{"compound": "Li₅GaS₄", "space_group": "P2₁/m", "method": "DFT (r2SCAN)", "C44 [GPa]": 15.3, "C55 [GPa]": 20.6, "C66 [GPa]": 19.1, "C15 [GPa]": 0.8, "C25 [GPa]": -10.3, "C35 [GPa]": 11.6}
{"compound": "SrPb₂Br₆·5H₂O", "space_group": "C2/c", "method": "DFT (r2SCAN)", "C44 [GPa]": 7.2, "C55 [GPa]": 9.3, "C66 [GPa]": 9.3, "C15 [GPa]": 0.2, "C25 [GPa]": 1.1, "C35 [GPa]": -2.9}